{"compound": "half-Heusler YNiBi", "space_group": "F-43m", "system": "(110) surface, 9.0 Å film", "method": "MACE-MPA-0+D3(BJ) (machine-learned potential)", "E_surf [J m⁻²]": 1.44}
{"compound": "ZrWC2", "system": "(11-20) film, about 9 Å thick (on the ordered crystal's own axes), with Ti for the outermost W", "method": "PBEsol", "magnetic moment per atom [μ_B/atom]": 0.01}
{"compound": "MnSbS2Br", "space_group": "C2/m, no. 12", "system": "(010) surface, 7.6 Å film", "method": "PBE", "remark": "doubtful: it includes the strain energy of another functional's geometry", "E_surf [J m⁻²]": 0.28}
{"compound": "MoP2", "space_group": "P63/mmc", "system": "Ta substituting for Mo, 1 in 8", "method": "LAK", "remark": "doubtful: it includes the strain energy of another functional's geometry", "substitutional energy [eV]": -0.02}
{"compound": "Co2La2O3Se2", "space_group": "I4/mmm, no. 139", "system": "(100) surface, 6.0 Å film", "method": "PBEsol", "remark": "not the ground state", "magnetic moment per atom [μ_B/atom]": 0.44}
{"compound": "ordered Al0.75In0.25N", "space_group": "Pm-3m, no. 221", "system": "neutral vacant Al site, 32-atom cell, from the pure elements", "method": "r2SCAN+rVV10", "remark": "doubtful: it includes the strain energy of another functional's geometry", "ΔEf [eV]": 5.69}
{"compound": "Sn2CdSeTe2", "space_group": "P3m1", "system": "As substituting for Se, 1 in 4", "method": "PET-MAD-S 1.6 (machine-learned potential)", "substitutional energy [eV]": 1.02}
{"compound": "Sc2TiSiO7", "space_group": "Cm", "system": "(010) surface, 13.0 Å film", "method": "r2SCAN", "EA [eV]": 2.22}
{"compound": "ordered In0.5Al0.5N", "space_group": "P3m1, no. 156", "system": "(11-20) surface, 8.3 Å film", "method": "PBE+D4", "remark": "doubtful: it includes the strain energy of another functional's geometry", "E_surf [J m⁻²]": 1.66}
{"compound": "TiW6", "space_group": "C2/m", "system": "(110) surface, 8.6 Å film", "method": "LDA", "work function φ [eV]": 4.37}
{"compound": "In4GaSb4P", "space_group": "Imm2", "method": "PET-OMAD-S (machine-learned potential)", "mean atomic volume [Å^3/atom]": 31.2}
{"compound": "GeSiO4", "space_group": "C2221", "system": "N substituting for O (site 1 of 2), 1 in 16", "method": "r2SCAN", "substitutional energy [eV]": 4.96}